First-principles data

## Co3NiTi2 (space group No. 38)
SevenNet-l3i5 (machine-learned potential) results
remark: doubtful: it relaxed to a cell whose proportions differ from the given one's by over 8%; without LO-TO splitting
ω_max(Γ): 267 cm-1